First-principles data

K$_{4}$Hf$_{5}$O$_{12}$ [P$\bar{3}$m1] by r²SCAN => phonon thermal conductivity κ$_{ph}$ in the direction where it is highest, from the Boltzmann equation with r2SCAN at 300 K 4.47 W/(m K)
TmCuO$_{2}$ [R$\bar{3}$m] by r²SCAN => phonon thermal conductivity κ$_{ph}$ in the direction where it is highest, from the Boltzmann equation with r2SCAN at 300 K 24.26 W/(m K), relative increase in r²SCAN κ$_{lat}$ at T = 300 K on removing phonon-isotope scattering 1.05 %
Cu$_{2}$MgSnTe$_{4}$ [I$\bar{4}$2m] by r2SCAN+rVV10 => phonon thermal conductivity κ$_{ph}$ in the direction where it is highest, from the Boltzmann equation with r2SCAN at 300 K 6.43 W/(m K), isotope effect P = κ$_{pure}$/κ$_{nat}$ − 1 on the lattice thermal conductivity at 300 K in vdW-corrected r2SCAN 1.66 %
La3CuSiSe7 [P63] by r2SCAN+rVV10 => phonon thermal conductivity κ$_{ph}$ in the direction where it is highest, from the Boltzmann equation with r2SCAN at 300 K 2.18 W/(m K)
Zn$_{2}$SnSiAs$_{4}$ [I$\bar{4}$] by r²SCAN => phonon thermal conductivity κ$_{ph}$ in the direction where it is highest, from the Boltzmann equation with r2SCAN at 300 K 15.14 W/(m K)
Ag3TaS4 [P-43m] by r²SCAN => phonon thermal conductivity κ$_{ph}$ in the direction where it is highest, from the Boltzmann equation with r2SCAN at 300 K 2.11 W/(m K)
HgCd$_{2}$Se$_{3}$ [Cc] by r2SCAN+rVV10 => phonon thermal conductivity κ$_{ph}$ in the direction where it is highest, from the Boltzmann equation with r2SCAN at 300 K 0.81 W/(m K)
Ag$_{2}$In$_{2}$Te$_{3}$S [C2] by r2SCAN+rVV10 => phonon thermal conductivity κ$_{ph}$ in the direction where it is highest, from the Boltzmann equation with r2SCAN at 300 K 0.88 W/(m K)
digallium pentatelluride [I4/m] by r2SCAN+rVV10 => phonon thermal conductivity κ$_{ph}$ in the direction where it is highest, from the Boltzmann equation with r2SCAN at 300 K 4.27 W/(m K)
Sr$_{2}$CaLa$_{2}$Zr$_{3}$O$_{12}$ [P1] by r²SCAN => phonon thermal conductivity κ$_{ph}$ in the direction where it is highest, from the Boltzmann equation with r2SCAN at 300 K 1.76 W/(m K)
Ga$_{2}$Si$_{2}$O$_{7}$ [P2$_{1}$/c] by r²SCAN => phonon thermal conductivity κ$_{ph}$ in the direction where it is highest, from the Boltzmann equation with r2SCAN at 300 K 11.54 W/(m K)
strontium oxyorthosilicate [P4/ncc] by r²SCAN => phonon thermal conductivity κ$_{ph}$ in the direction where it is highest, from the Boltzmann equation with r2SCAN at 300 K 1.93 W/(m K)
stannite Cu$_{2}$CdSiTe$_{4}$ [I$\bar{4}$2m] by r²SCAN => phonon thermal conductivity κ$_{ph}$ in the direction where it is highest, from the Boltzmann equation with r2SCAN at 300 K 5.28 W/(m K)
KSbB$_{2}$O$_{6}$ [Cc] by r²SCAN => phonon thermal conductivity κ$_{ph}$ in the direction where it is highest, from the Boltzmann equation with r2SCAN at 300 K 2.59 W/(m K)
MgSb$_{2}$Se$_{4}$ [C2/m], temperature: 300 by r2SCAN+rVV10 => phonon thermal conductivity κ$_{ph}$ in the direction where it is highest, from the Boltzmann equation with r2SCAN at 300 K 2.95 W/(m K), isotope-pure κ$_{ph}$ at T = 300 K, averaged over directions (BTE, r2SCAN) 1.61 W/(m K), τ$_{4ph}$⁻¹/τ$_{tot}$⁻¹ for heat-carrying modes (r2SCAN-BTE, T = 300 K) 6.4 %, κ-weighted median phonon MFP (r2SCAN, BTE, 300 K) 16.9 nm, phononic thermal conductivity κ$_{ph}$ parallel to the crystallographic a axis at 300 K from the BTE at the r2SCAN level 1.29 W/(m K), b-axis lattice thermal conductivity at 300 K from the Boltzmann transport equation with r2SCAN 2.95 W/(m K)
pseudobrookite Sc$_{2}$TiO$_{5}$, temperature: 300, grain: 20 by r²SCAN => phonon thermal conductivity κ$_{ph}$ in the direction where it is highest, from the Boltzmann equation with r2SCAN at 300 K 9.85 W/(m K), isotope-pure κ$_{ph}$ at T = 300 K, averaged over directions (BTE, r2SCAN) 9.30 W/(m K), τ$_{4ph}$⁻¹/τ$_{tot}$⁻¹ for heat-carrying modes (r2SCAN-BTE, T = 300 K) 7.1 %, κ-weighted median phonon MFP (r2SCAN, BTE, 300 K) 42.0 nm, phononic thermal conductivity κ$_{ph}$ parallel to the crystallographic a axis at 300 K from the BTE at the r2SCAN level 9.70 W/(m K), b-axis lattice thermal conductivity at 300 K from the Boltzmann transport equation with r2SCAN 8.32 W/(m K)
Mg$_{4}$TeSe$_{3}$ [R3m] by r2SCAN+rVV10 => phonon thermal conductivity κ$_{ph}$ in the direction where it is highest, from the Boltzmann equation with r2SCAN at 300 K 13.27 W/(m K)
BaAuO$_{2}$ [C2/m] by r²SCAN => phonon thermal conductivity κ$_{ph}$ in the direction where it is highest, from the Boltzmann equation with r2SCAN at 300 K 5.20 W/(m K)
cadmium tin diphosphide chalcopyrite, temperature: 300 by r2SCAN+rVV10 => phonon thermal conductivity κ$_{ph}$ in the direction where it is highest, from the Boltzmann equation with r2SCAN at 300 K 16.89 W/(m K), isotope-pure κ$_{ph}$ at T = 300 K, averaged over directions (BTE, r2SCAN) 17.53 W/(m K), relative weight of four-phonon processes in the scattering of heat-conducting phonons at 300 K from r2SCAN with van der Waals interactions 18.5 %, κ-weighted median phonon MFP (r2SCAN, BTE, 300 K) 320.7 nm, phononic thermal conductivity κ$_{ph}$ parallel to the crystallographic a axis at 300 K from the BTE at the r2SCAN level 16.71 W/(m K), b-axis lattice thermal conductivity at 300 K from the Boltzmann transport equation with r2SCAN 16.71 W/(m K); vs experiment: thermal conductivity = 14 W/(m K) (chalcopyrite, 300 K)
In$_{2}$GeTe [I$\bar{4}$2d] by r2SCAN+rVV10 => phonon thermal conductivity κ$_{ph}$ in the direction where it is highest, from the Boltzmann equation with r2SCAN at 300 K 5.61 W/(m K)
ZnIn$_{2}$SnP$_{4}$ [I$\bar{4}$], temperature: 300 by r²SCAN => phonon thermal conductivity κ$_{ph}$ in the direction where it is highest, from the Boltzmann equation with r2SCAN at 300 K 40.52 W/(m K), isotope-pure κ$_{ph}$ at T = 300 K, averaged over directions (BTE, r2SCAN) 42.24 W/(m K), τ$_{4ph}$⁻¹/τ$_{tot}$⁻¹ for heat-carrying modes (r2SCAN-BTE, T = 300 K) 19.7 %, κ-weighted median phonon MFP (r2SCAN, BTE, 300 K) 492.2 nm, phononic thermal conductivity κ$_{ph}$ parallel to the crystallographic a axis at 300 K from the BTE at the r2SCAN level 40.52 W/(m K), b-axis lattice thermal conductivity at 300 K from the Boltzmann transport equation with r2SCAN 40.52 W/(m K)
TlBS$_{2}$ [R$\bar{3}$m] by r2SCAN+rVV10 => phonon thermal conductivity κ$_{ph}$ in the direction where it is highest, from the Boltzmann equation with r2SCAN at 300 K 1.36 W/(m K)
wurtzite AlN [P63mc] by r²SCAN => phonon thermal conductivity κ$_{ph}$ in the direction where it is highest, from the Boltzmann equation with r2SCAN at 300 K 349.62 W/(m K)
KTaWO6 [Ima2] by r²SCAN => phonon thermal conductivity κ$_{ph}$ in the direction where it is highest, from the Boltzmann equation with r2SCAN at 300 K 1.86 W/(m K)